Simulation summary

PBEsol+SOC run on Heusler MnCo2Sn, +3% (001) biaxial strain finished: electronic density of states near the Fermi level (within about 0.2 eV) = 0.376 states/eV per atom, highest spin moment of any atom = 3.209 Bohr magnetons, magnitude of the largest atomic orbital magnetic moment = 0.038 Bohr magnetons [expt.: unstrained MnCo2Sn (L2_1, Fm-3m): ordered moment = 3.6 μB (for Mn)]
evGW0@r2SCAN run on Be2Zn4S5Se [P3m1] finished: theoretical bandgap energy = 3.59 eV